Computed values

formula & system & method & remark & binding energy versus interstitial H 4.7 Å into amorphous InGaZnO4, positive if bound, p-type limit with E_F at the a-InGaZnO4 VBM [eV] & energy to release H to an interstitial site 4.7 Å into amorphous InGaZnO4, Fermi level at mid-gap of amorphous InGaZnO4 [eV] & energy to release H to an interstitial site 4.7 Å into amorphous InGaZnO4, Fermi level at the CBM of amorphous InGaZnO4 [eV] \\
\hline
O-deficient site (V_O) with added H close to the a-Al2O3/a-InGaZnO4 interface & d_int = 1.6 Å (in a-InGaZnO4, from interface #2) & DFT-r2SCAN & one site in one model; includes a wider rearrangement of the stack; a lower structure may be missing; the passivant doesn't stay bonded at the defect; an unsure charge correction; its depth differs with its charge; not checked against measurements & -0.42 & -0.42 & -0.42 \\